Relaxed structures from a DFT study of the aqueous cleavage of the W-O bond of WO2(OH)-OWO2OH (a cluster model of WO3) by acetic acid; 3 further explicit waters

They can include metastable forms and fragments. Learned potentials proposed many of the starting structures.

An intermediate (2 C, 12 H, 12 O and 2 W atoms, singlet), relaxed in B3LYP-D4 in a continuum of water:
28
pbc="F F F"
O 2.154 0.531 -3.099
W 2.405 0.33 -1.387
O 3.793 1.305 -1.029
O 3.326 -1.38 -1.379
O 0.997 1.482 -0.763
W -0.568 2.284 -0.047
O 0.081 3.027 1.385
O -0.795 3.599 -1.152
O -2.455 2.139 0.586
O -2.615 -0.145 1.695
C -1.366 -0.497 1.662
C -1.012 -1.845 2.193
O -0.49 0.257 1.187
O 2.068 -0.362 0.766
O -1.437 0.739 -1.513
O 0.484 -1.174 -1.555
H 2.838 -2.178 -1.637
H -2.701 0.792 1.277
H -3.138 2.307 -0.083
H -1.87 -2.328 2.674
H -0.66 -2.459 1.348
H -0.174 -1.745 2.899
H 2.292 -1.29 0.942
H 1.131 -0.221 1.062
H -0.835 -0.039 -1.616
H -2.317 0.385 -1.311
H 0.344 -1.747 -0.781
H 0.518 -1.768 -2.324

An intermediate (2 C, 12 H, 12 O and 2 W atoms, singlet), relaxed in B3LYP-D4 in a continuum of water:
28
pbc="F F F"
O 2.295 0.904 1.705
W 0.767 1.672 1.436
O -0.349 0.879 2.507
O 1.006 3.317 2.398
O 0.213 0.597 -0.172
W -1.779 -0.328 -0.895
O -2.559 1.22 -0.679
O -3.042 -1.393 -1.418
O -1.755 -0.955 0.976
O -0.289 -2.081 -1.116
C 0.086 -2.986 -0.345
C 1.071 -4.021 -0.774
O -0.338 -3.065 0.884
O -0.896 0.071 -2.571
O -0.872 2.97 0.483
O 1.82 2.891 -0.228
H 1.743 3.9 2.155
H 0.789 0.672 -0.95
H 2.482 2.414 -0.757
H 2.067 -3.701 -0.424
H 1.089 -4.105 -1.867
H 0.842 -4.988 -0.306
H -0.416 -0.649 -3.01
H -0.957 -2.266 1.065
H -1.357 -0.347 1.637
H -1.592 2.442 0.049
H 1.229 3.331 -0.862
H -1.295 3.607 1.08

The products' complex (2 C, 12 H, 12 O and 2 W atoms, singlet), relaxed in B3LYP-D4 in a continuum of water:
28
pbc="F F F"
O -0.752 -1.509 -1.241
W -2.212 -0.825 -1.912
O -2.502 -1.504 -3.483
O -2.016 1.022 -2.101
O -3.652 -1.246 -0.825
W 1.019 1.808 0.406
O 0.963 2.139 2.101
O -0.543 2.203 -0.266
O 2.078 3.272 -0.18
O 1.795 0.674 -1.346
C 2.854 0.284 -0.744
C 3.854 -0.593 -1.413
O 2.975 0.667 0.463
O 0.407 -0.2 0.787
O -3.527 -1.608 1.703
O -1.261 -0.442 2.801
H -1.47 1.523 -1.422
H 2.088 3.509 -1.123
H 0 -0.701 0.028
H 4.822 -0.546 -0.898
H 3.954 -0.318 -2.471
H 3.475 -1.628 -1.365
H -2.719 -1.213 2.109
H -0.209 -0.298 1.576
H -0.895 -0.954 3.541
H -3.482 -2.555 1.912
H -1.462 0.433 3.173
H -3.577 -1.39 0.191

The products' complex (2 C, 12 H, 12 O and 2 W atoms, singlet), relaxed in B3LYP-D4 in a continuum of water:
28
pbc="F F F"
O 1.064 -3.302 2.104
W 0.128 -2.066 1.325
O 0.671 -2.051 -0.331
O 1.142 -0.479 1.882
O -1.534 -3.026 1.106
W 2.086 1.809 -1.214
O 2.696 0.732 0.186
O 3.411 1.935 -2.322
O 1.998 3.379 -0.478
O 0.469 2.198 -2.52
C -0.503 1.85 -1.746
C -1.917 1.974 -2.181
O -0.153 1.428 -0.608
O 1.615 -0.255 -2.086
O -1.378 -0.362 0.938
O -0.777 -1.601 3.423
H 2.091 0.31 0.876
H 1.043 -0.136 2.783
H 1.141 -0.329 -2.93
H -2.26 2.989 -1.915
H -1.998 1.856 -3.269
H -2.543 1.245 -1.651
H -1.001 0.362 0.373
H 1.225 -0.931 -1.47
H -1.035 -2.385 3.936
H -2.191 -0.664 0.503
H -1.558 -1.022 3.41
H -1.932 -3.461 1.877

The reactants' complex (2 C, 12 H, 12 O and 2 W atoms, singlet), relaxed in B3LYP-D4 in a continuum of water:
28
pbc="F F F"
O -0.654 -2.117 3.038
W -0.65 -1.1 1.628
O -2.215 -1.321 0.917
O -0.669 0.738 2.103
O 0.481 -1.757 0.293
W 1.449 -1.344 -1.356
O 1.858 -2.955 -1.837
O 0.054 -0.933 -2.337
O 2.868 -0.474 -2.336
O -1.259 1.705 -0.454
C -2.252 1.298 -1.068
C -3.633 1.805 -0.793
O -2.186 0.366 -1.989
O 1.714 -0.608 2.512
O 1.259 0.832 -0.574
O 3.042 -1.261 0.262
H -1.044 1.318 1.404
H 2.899 0.495 -2.276
H -1.267 -0.04 -2.088
H -3.59 2.81 -0.356
H -4.097 1.122 -0.061
H -4.247 1.795 -1.703
H 1.805 0.312 2.809
H 1.932 -1.154 3.286
H 0.313 1.147 -0.564
H 1.611 1.003 0.314
H 3.802 -0.684 0.08
H 2.677 -1 1.148

An intermediate (2 C, 12 H, 12 O and 2 W atoms, singlet), relaxed in B3LYP-D4 in a continuum of water:
28
pbc="F F F"
O -3.364 -2.195 -0.604
W -1.884 -1.891 0.242
O -2.442 -2.539 1.976
O -0.829 -3.181 -0.247
O -1.146 -0.507 -0.924
W 0.072 0.586 -1.802
O 0.088 -0.107 -3.392
O -0.706 2.13 -2.001
O -1.834 2.509 0.604
O 1.833 -0.688 -1.092
C 2.632 0.236 -1.42
C 4.101 0.168 -1.214
O 2.077 1.285 -1.925
O 0.562 1.243 0.365
O 0.013 -1.141 1.576
O -2.629 0.012 1.23
H -2.743 -0.013 2.193
H -2.234 3.296 1.006
H -1.767 2.682 -0.355
H 4.331 0.706 -0.278
H 4.626 0.676 -2.034
H 4.43 -0.874 -1.115
H -1.766 -2.797 2.622
H -0.165 1.842 0.653
H -0.154 -1.079 2.531
H 0.472 0.446 0.94
H 0.774 -1.738 1.479
H -2.346 0.933 0.984
